We ran r²SCAN+rVV10 on the reaction O-Hf(NEtMe)3* + H2O → O-Hf(NEtMe)2(OH)* + HNEtMe (co-reactant's ligand exchange; following O-H* + Hf(NEtMe)4 → O-Hf(NEtMe)3* + HNEtMe; the grafted Hf is bonded to one O and one OH of the surface) on α-cristobalite SiO$_2$(101) surface with a single-silanol density of 4.9 nm⁻² (1.63 nm² surface cell) and found that its length of the new Hf-O bond in the product is 2.01 Å and its length of the new H-O bond in the product is 1.00 Å.